Computed values

Q: What does hybrid DFT (HSE06) give for SrGaAsO (space group P63mc)?
A: The theoretical lowest direct bandgap is 2.16 eV.

Task: estimate the r²SCAN+rVV10 result for the (010) surface of MAB phase Mo2AlB2 (space group Cmmm) (another cut).
Answer: specific surface energy 2.9 J/m^2

Task: estimate the DFT-PBE result for LiBaIr (space group P6_3/mmc).
Answer: enthalpy of formation 0.0 eV per atom

Task: estimate the RPBE adsorption energies and vibrations in a desorption rate by detailed balance result for Pd/Au(111) with an interlayer of Pt (200 °C).
Answer: desorption temperature (T_d) 551 K

Q: What does DFT (r2SCAN) give for DyRh3B2 (space group P6/mmm) (remark: 4f moments left out)?
A: The magnetic moment per atom is 0.0 μB per atom.

Q: What does PBEsol give for MgO: MgO with 1 C and 2 O added, and 2 Mg removed, in charge state −2, structure 5b9ba4?
A: The energy relative to the starting structure is 0.25 eV.

Task: estimate the DFT (r2SCAN) result for K3PO4 (space group Pmmn).
Answer: enthalpy of formation -2.4 eV per atom
In the lab, K3PO4 (Pnma) shows a formation enthalpy of -1950.2 kJ/mol (298.15 K).

Task: estimate the DFT (r2SCAN) result for Mg2Au3PaO6 (space group P63/mcm).
Answer: crystal density 9.52 g/cm³, energy above the lowest-energy combination of other phases 33 meV per atom and atomization energy per atom 5.21 eV per atom

Q: What does r²SCAN (on a learned potential's structures, which DFT didn't relax again where its forces were small, with any size correction from that potential's own relaxations) give for TmPaO4 (space group P4/mmm) (ion: Cu, by: interstitial, directions: 1)?
A: The Cu interstitial migration barrier is 1.95 eV.

Task: estimate the DFT (r2SCAN) result for the (011) facet of CaAu12Pb3Bi2 (space group Imm2) (alternative slab cut) (remark: perhaps lowered by a distortion).
Answer: specific surface energy 0.7 J/m^2

Task: estimate the r²SCAN+rVV10 result for the (100) surface of KSiHS (space group C2/m).
Answer: specific surface energy 0.2 J/m^2

Task: estimate the r²SCAN+rVV10 result for LuTe2 (space group P-3m1).
Answer: magnetic moment per atom 0.0 μB per atom

Task: estimate the DFT-PBEsol result for KNaMoO4 (space group Fdd2).
Answer: crystal density 3.17 g/cm³

Q: What does DFT (r2SCAN) give for Al2O3: α-Al2O3 with 1 Hf added, and 1 Al and 2 O removed, in charge state +1, structure 2afea4?
A: The energy relative to the starting structure is -0.35 eV.

Task: estimate the r²SCAN result for WSe2:Nb ([Nb] = 10^20.6 cm⁻³, growth temperature 1000 °C, anion share 0.3).
Answer: log10 hole carrier concentration (cm-3) 20.60, acceptor binding energy 0.0823 eV and supersaturation Δμ -0.267 eV

Task: estimate the PET-OMat, on slabs that it relaxed and DFT didn't result for ZnGeF6 (space group R-3).
Answer: ⟨γ⟩_Wulff (MLIP-only slab relaxation) 0.31 J/m^2, area fraction of the dominant facet family in the Wulff shape (slabs relaxed by MLIP only) 98 %, Wulff shape flatness (slabs relaxed with an MLIP only) 1, Wulff shape elongation (slabs relaxed with an MLIP only) 1.08 and Wulff shape sphericity from slabs relaxed only with a machine-learned potential 0.81